First-principles data

| Crystal | Space group | System | Theory | Remark | Result | experiment |
|---|---|---|---|---|---|---|
| MnAu2Al | Fm-3m | (110) surface, 4.5 Å film | LDA | - | WF 4.72 eV | - |
| wurtzite AlAs | P63mc | (11-20) surface, 4.0 Å film | PBEsol | - | electron affinity χ 3.78 eV | AlAs (zincblende, F-43m): electron affinity = 3.5 eV (298 K) |
| ordered LiSbSe$_{0.5}$S$_{1.5}$ | Pm, No. 6 | - | r2SCAN | - | V/N 22.8 Å³/atom | - |
| GeSi$_{2}$ | C2/c, No. 15 | (001) slab, 16.2 Å film, hydrogen-capped | HSE06@PBE | - | computed minimum vertical band gap 1.298 eV | - |
| PtAl | - | (001) surface slab, about 10 Å thick, with Ga for the outermost Al | WC | - | WF 4.67 eV | - |
| Li$_{3}$AuH$_{4}$O$_{4}$ | Cm, No. 8 | nanosheet, 1 layer | LDA | doubtful | electron affinity χ 3.04 eV | - |
| CdMnS$_{2}$ | Pmn2$_{1}$, No. 31 | - | PBEsol | - | electron effective mass 0.08 m0 | - |
| CoFe | R$\bar{3}$m, No. 166 | - | PBE | - | lattice constant a 2.532 Å; length of lattice vector c 12.26 Å; volumetric mass density 8.398 g cm⁻³; mean NN distance 2.512 Å; shortest interatomic contact 2.512 Å | CoFe (phase not stated): density = 8031 kg/m³ |
| w-BN | - | neutral vacant N site, 36-atom cell | PBEsol | - | computed max. energy gap near E$_{F}$ 3.435 eV; computed electronic gap between occupied and empty levels 0.000 eV | undoped BN (hexagonal, P63/mmc): band gap = 5.8 eV (direct) |
| MnCuZn$_{2}$ | P4/mmm, No. 123 | (110) slab, 7.7 Å film | LDA | - | net spin moment 0.78 μ_B/atom | - |
| α-SnS | Pnma, No. 62 | (110) slab, 7.6 Å film | PBE | - | mean NN distance 2.598 Å; vertical distance between the film's topmost and bottommost nuclei 6.486 Å; shortest interatomic contact 2.548 Å | - |
| Co$_{2}$Cu$_{3}$ | Immm, No. 71 | - | MACE-MPA-0 (machine-learned potential) | without LO-TO splitting | highest-frequency Γ mode without LO–TO splitting 231 cm^-1 | - |